Simulation summary

## thermal ALD recipe for Ni on Ni(111) (Ni(acac)2 dose, purge, H2O2 dose, purge), doses: 10 Pa for 2 s then 100 Pa for 10 s, with 5 s purges, acac: acetylacetonate
a mean-field microkinetic model on r2SCAN+rVV10//rev-vdW-DF2 (worse than guessing on published processes) results
remark: this model missed its lab check; the model has no sink for the precursor's carbon, so any that stays limits growth
lower limit of the ALD temperature window (scanned from 50 to 400 °C): 275 °C